Crystal  Symmetry  System  Method  Result
Au4Li2Y  I4/mmm, No. 139  -  r²SCAN  density 11.59 g/cm³; cohesive energy 3.69 eV/atom; states at Fermi level 0.427 per eV per atom
CrAsO4 (chromium arsenate)  I4_1md, No. 109  -  r²SCAN  density 5.52 g/cm³; energy above competing phases 5 meV/atom; cohesive energy 4.72 eV/atom
delafossite CuCoO2  R-3m  -  r²SCAN  formation energy -1.11 eV per atom
MnTaN  P4/nmm  -  r²SCAN  magnetic moment 0.00 μB per atom
Cl7F2Fe2K3  Cm, No. 8  -  r²SCAN+U+rVV10  largest atomic moment 3.86 μB; magnetisation 0.00 T; lead of parallel spins over the best other order -58.6 meV per magnetic atom
CaSiF6 (calcium hexafluorosilicate)  R-3, No. 148  -  r²SCAN  shear modulus 20 GPa; Young's modulus 38 GPa
AlV3  I4/m, No. 87  -  r²SCAN  formation energy -0.25 eV per atom
LiLuSeTe  P-3m1, No. 164  start: r²SCAN  GW (G0W0 from r²SCAN)  calculated band gap 1.77 eV
MoN2V  P6_3/mmc, No. 194  -  r²SCAN  largest atomic moment 1.23 μB; magnetisation 0.00 T; size of the spin polarisation at Fermi level 0.0 %; lead of parallel spins over the best other order -107 meV per magnetic atom
LiLuO2  R-3m  -  GGA-PBE  magnetic moment 0.00 μB per atom
BaF8Ga2  P4/mmm, No. 123  -  r²SCAN+rVV10  volume 15.9 Å³ per atom
C14 V2Zr  -  -  r²SCAN  largest atomic moment 1.40 μB; magnetisation 0.23 T; size of the spin polarisation at Fermi level 16 %
EuAuAl  Pnma  -  r²SCAN  volume 22.3 Å³ per atom
CsFeO3  P-1  -  r²SCAN+U  magnetic moment 0.50 μB per atom
BiCaIO2  I4mm, No. 107  temperature: 1200  PET-MAD, by classical dynamics at 300 K  linear thermal expansion at 300 K in dynamics under a universal potential 19.4 10⁻⁶/K
FeO5PV  P-1, No. 2  -  r²SCAN+U  volume 11.4 Å³ per atom